amorphous In-Ga-Zn oxide (In:Ga:Zn = 5:1:3), O atom (bonded to 1 In, 1 Ga and 2 Zn; 2.66 Å from the defect) at an O vacancy holding one H (charge +1; as H on metal; the missing O was bonded to 2 In, 1 Ga and 1 Zn; nearest metals Ga at 2.0 Å, In at 2.3 Å, In at 2.5 Å, Zn at 2.5 Å and In at 3.4 Å) by HSE06 on r2SCAN geometries (remark: such values missed their lab check; a learned potential made the glass) -> ¹⁷O quadrupolar coupling constant C_Q -2.67 MHz
alpha-Al$_{2}$O$_{3}$, copper at the aluminum position (Cu$_{Al}$), lowest-energy configuration for each charge state by HSE06 hybrid DFT (remark: the supercell may bias an open shell's anisotropy; not checked against measurements) -> formation energy relative to the unstrained crystal at -1.5% hydrostatic volume strain, defect charge 0 54 meV, formation energy relative to the unstrained crystal at +1.5% hydrostatic volume strain, defect charge 0 -53 meV, change in defect formation energy at -2% biaxial strain in the (001) plane for charge state 0 111 meV, change in defect formation energy at +2% biaxial strain in the (001) plane for charge state 0 -124 meV, strain-induced shift in formation energy for the lowest-energy defect orientation, uniaxial stress along [100], -1% strain, q = 0 20 meV, strain-induced shift in formation energy for the lowest-energy defect orientation, uniaxial stress along [100], +1% strain, q = 0 -21 meV
B1 MgO, palladium interstitial (Pd$_{i}$) by DD-RSH-CAM (remark: a lower state may be missing; this method missed its lab check on levels) -> photoluminescence linewidth at 300 K for recombination of a valence-band hole with the defect in charge state 0 0.76 eV
SnZn$_{2}$O$_{4}$ in P4$_{1}$22, silicon at the zinc position (Si$_{Zn}$), 4c site, 4-fold coordinated by oxygen, average site–O distance 1.99 Å by r2SCAN with HSE06 band edges (remark: a further charge may be stable) -> highest thermodynamically stable charge state 2 e, lowest stable charge state 0.00 e
MoSi$_{2}$, (4 3 $\bar{1}$) face, C11b structure, unreconstructed, vicinal to (110), third lowest-energy edge termination in PBEsol at midway chemical potentials, whose least coordinated atom is Mo with 5 neighbours, with 1 fewer Si atom per period than the crystal and its terraces would have by LDA on rescaled PBEsol geometries (remark: not checked against measurements) -> E$_{surf}$ (chemical potentials midway between the pure elements' limits) 2.9 J m-2
amorphous Si$_{3}$N$_{4}$ slab bearing 4.3 NH$_{2}$ and 4.3 NH per square nanometer of surface, etch step (*N)3Si(NH2) + HF(g) → (*N)2SiF(NH2) + *NH (HF breaking the Si-N back bond), at the Si atom initially coordinated to four N atoms at 1.72, 1.75, 1.77 and 1.77 Å, breaking the 1.77 Å bond, 1.16 nm² supercell by r2SCAN+rVV10 (remark: not checked against measurements; one patch of a glass that a learned potential made; one site of one small amorphous model; the surface is metastable, as it has a lower form) -> adsorption energy ΔE$_{ads}$ of the unreacted species (more negative = more strongly bound) -1.01 eV
diamond cubic Si in Fd-3m, Sb on Si's site, with the pure elements as reservoirs by r2SCAN with HSE06 band edges (remark: not checked against measurements) -> formation energy with the Fermi level at midgap 0.68 eV, energetically most favorable charge state, Fermi level halfway between VBM and CBM 1 e
AlN(0001), with NH2 on three in four of the top Al atoms and NH3 on the rest, after replacing 6.0 NH2 per nm² by Cl, 1.00 nm² cell by r2SCAN+rVV10 (remark: a rebuilt layer, which a real surface needn't reach; from a provisional projection; the polar slab has an unscreened field) -> ⟨ICOHP⟩ of intact Al–N back bonds, before modification, surface Al sites taking up 1 added Cl -5.56 eV, average Al-N back-bond ICOHP after surface modification (unbroken bonds, surface Al with 1 added Cl) -5.60 eV